Q: What does vdW-DF-cx give for HfMo<sub>2</sub>Si<sub>2</sub>C<sub>5</sub> (space group P3m1) (lattice fixed to that of TiMo<sub>2</sub>Si<sub>2</sub>C<sub>5</sub>)?
A: The density of states within about 0.2 eV of the Fermi level is 0.353 states/eV per atom.

Q: What does MACE-MPA-0+D3(BJ) (machine-learned potential) give for rhombohedral lanthanum gallate (space group R-3c)?
A: The energy of formation is -2.95 eV per atom.